{"compound": "GeSi2N4", "space_group": "Pm", "system": "-3% biaxial strain in the (100) plane", "method": "PBE+D3", "hole effective mass (harmonic mean over directions) [m₀]": 1.284}
{"compound": "AlN", "space_group": "F-43m", "method": "DFT-LDA", "remark": "doubtful", "hole effective mass (harmonic mean over directions) [m₀]": 0.661}
{"compound": "AlTaO4", "space_group": "#15", "system": "+0.75% isotropic strain within the (001) plane", "method": "GGA-PBEsol", "hole effective mass (harmonic mean over directions) [m₀]": 0.970, "strain energy per atom [meV atom⁻¹]": 0.552, "mean biaxial stress (tension positive) [GPa]": 1.333}
{"compound": "ordered W0.75Mo0.25O3", "space_group": "#75", "method": "GGA-PBEsol", "remark": "doubtful", "hole effective mass (harmonic mean over directions) [m₀]": 1.790}
{"compound": "Ca2ZrPbO6", "space_group": "#123", "method": "DFT-LDA", "hole effective mass (harmonic mean over directions) [m₀]": 0.774, "Hill shear modulus [GPa]": 70.74, "modulus of elasticity (Hill average) [GPa]": 185.1, "elastic stiffness c11 [GPa]": 253.6, "elastic stiffness c12 [GPa]": 153.2}
{"compound": "Ga5AlN6", "space_group": "#8", "method": "GGA-PBE", "hole effective mass (harmonic mean over directions) [m₀]": 0.434}
{"compound": "CsPbI2Br perovskite", "space_group": "#123", "method": "r2SCAN+D3(BJ)", "hole effective mass (harmonic mean over directions) [m₀]": 0.146}
{"compound": "zircon (ZrSiO4)", "system": "[001] axis strained by +1.5%, remaining dimensions unchanged", "method": "GGA-PBEsol", "remark": "doubtful: the differences between the cells may be largely numerical noise or rounding", "hole effective mass (harmonic mean over directions) [m₀]": 2.232}
{"compound": "Al2GaAs3", "space_group": "I-4m2", "system": "+3% biaxial strain in the (110) plane, other dimensions held", "method": "SCAN", "hole effective mass (harmonic mean over directions) [m₀]": 0.172, "strain energy per atom [meV atom⁻¹]": 21.19, "mean biaxial stress (tension positive) [GPa]": 4.582}
{"compound": "Ga4AlPAs4", "space_group": "#8", "system": "+1.5% isotropic strain within the (001) plane", "method": "GGA-PBE", "hole effective mass (harmonic mean over directions) [m₀]": 0.141}
{"compound": "P-AuBr", "system": "+2.4% isotropic strain within the (001) plane", "method": "r2SCAN+D3(BJ)", "hole effective mass (harmonic mean over directions) [m₀]": 0.668, "strain energy per atom [meV atom⁻¹]": 2.320, "mean biaxial stress (tension positive) [GPa]": 0.535}
{"compound": "cubic CsSnBr3", "space_group": "Pm-3m", "system": "+1% biaxial strain in the (110) plane, other dimensions held", "method": "GGA-PBEsol", "hole effective mass (harmonic mean over directions) [m₀]": 0.036, "strain energy per atom [meV atom⁻¹]": 1.055, "mean biaxial stress (tension positive) [GPa]": 0.487}
{"compound": "Mg2CdO3", "space_group": "Immm", "system": "-1.5% biaxial strain in the (001) plane", "method": "GGA-PBEsol", "hole effective mass (harmonic mean over directions) [m₀]": 1.216, "strain energy per atom [meV atom⁻¹]": 4.918, "mean biaxial stress (tension positive) [GPa]": -4.743}
{"compound": "AuBiSbCl", "space_group": "#160", "system": "1 GPa", "method": "PBE+D3(BJ)", "hole effective mass (harmonic mean over directions) [m₀]": 0.207}
{"compound": "Sc2GaAlO6", "space_group": "#187", "system": "8 GPa", "method": "DFT-LDA", "hole effective mass (harmonic mean over directions) [m₀]": 1.077}
{"compound": "Cu4SiCO6", "space_group": "C2", "method": "WC", "remark": "doubtful", "hole effective mass (harmonic mean over directions) [m₀]": 3.602}